Calculated properties

Crystal, System, Method, Remark, "ΔEB(In 1s, initial state) with respect to the pristine-film In average [eV]", "In 1s BE shift (initial state only, same atom, defective minus pristine) [eV]"
amorphous In-Ga-Zn-O (In:Ga:Zn = 5:1:3), "In atom (bonded to 6 O; 3.21 Å from the defect) at interstitial H (charge +1; as a hydroxyl; nearest metals Zn at 2.3 Å, In at 2.6 Å, In at 2.7 Å, In at 2.8 Å and In at 2.9 Å)", r2SCAN meta-GGA, "not checked against measurements; a learned potential made the glass; without the cell's charged background, about 0.2 eV higher per unit of positive charge; with the core hole its sign may differ", 0.48, 0.25
amorphous In-Ga-Zn-O (In:Ga:Zn = 2:1:1), "In atom (bonded to 6 O; 3.37 Å from the defect) at an O vacancy holding two H (charge 0; as two H on metals; the missing O was bonded to 2 In and 2 Zn; nearest metals Zn at 2.0 Å, In at 2.1 Å, In at 2.2 Å, Zn at 2.5 Å and Zn at 3.4 Å)", r2SCAN meta-GGA, not checked against measurements; a learned potential made the glass; with the core hole its sign may differ, -0.30, 0.12
a-In-Zn-O (cation ratio In:Zn = 1:1), "In atom (bonded to 5 O; to 6 O without the defect; 2.41 Å from the defect) at an O vacancy (charge +2; the missing O was bonded to 3 In and 2 Zn; nearest metals In at 2.0 Å, In at 2.4 Å, Zn at 2.5 Å, Zn at 2.7 Å and In at 2.7 Å)", r2SCAN meta-GGA, "not checked against measurements; a learned potential made the glass; without the cell's charged background, about 0.2 eV higher per unit of positive charge; with the core hole its sign may differ", -0.21, 0.06
underdense amorphous InGaZnO4 of density 4.75 g/cm³, "In atom (bonded to 5 O; 3.67 Å from the defect) at an O vacancy holding one H (charge +1; as H on metal; the missing O was bonded to 2 Ga and 1 Zn; nearest metals Zn at 2.0 Å, Ga at 2.5 Å, Ga at 3.3 Å, In at 3.6 Å and In at 3.7 Å)", r2SCAN meta-GGA, "not checked against measurements; a learned potential made the glass; includes a lasting rearrangement of the glass; without the cell's charged background, about 0.2 eV higher per unit of positive charge; with the core hole its sign may differ", 0.04, 0.24
amorphous In-Ga-Zn oxide (In:Ga:Zn = 3:1:2), "In atom (bonded to 6 O; 3.79 Å from the defect) at an O vacancy holding one H (charge +1; as H on metal; the missing O was bonded to 1 In, 1 Ga and 2 Zn; nearest metals Zn at 2.0 Å, Zn at 2.0 Å, In at 2.5 Å, Ga at 2.9 Å and Ga at 3.2 Å)", r2SCAN meta-GGA, "not checked against measurements; a learned potential made the glass; without the cell's charged background, about 0.2 eV higher per unit of positive charge; with the core hole its sign may differ", -0.18, -0.03
amorphous In-Ga-Zn-O (In:Ga:Zn = 4:2:3), "In atom (bonded to 5 O; to 6 O without the defect; 3.04 Å from the defect) at interstitial H (charge -1; as a hydroxyl; nearest metals Zn at 2.5 Å, Zn at 2.5 Å, In at 2.6 Å, In at 2.9 Å and In at 3.0 Å)", r2SCAN meta-GGA, "not checked against measurements; a learned potential made the glass; it may ionize in a larger cell; metals trap two of the electrons, and in HSE06 such forms are almost never as stable as charge +1; without the cell's charged background, about 0.2 eV higher per unit of positive charge; with the core hole its sign may differ", 0.01, 0.51
amorphous In-Ga-Zn oxide (In:Ga:Zn = 5:1:6), "In atom (bonded to 5 O; 3.61 Å from the defect) at an O vacancy holding two H (charge 0; as two H on metals; the missing O was bonded to 1 In and 3 Zn; nearest metals Zn at 1.9 Å, Zn at 1.9 Å, In at 2.1 Å, Zn at 2.2 Å and In at 3.6 Å)", r2SCAN meta-GGA, not checked against measurements; a learned potential made the glass; with the core hole its sign may differ, 0.37, 0.08
amorphous In-Ga-Zn-O (In:Ga:Zn = 3:1:1), "In atom (bonded to 6 O; to 5 O without the defect; 3.97 Å from the defect) at an O vacancy (charge +2; the missing O was bonded to 2 In and 2 Zn; nearest metals Zn at 2.2 Å, In at 2.4 Å, In at 2.5 Å, Zn at 2.7 Å and Ga at 3.4 Å)", r2SCAN meta-GGA, "not checked against measurements; a learned potential made the glass; without the cell's charged background, about 0.2 eV higher per unit of positive charge; with the core hole its sign may differ", 0.47, 0.03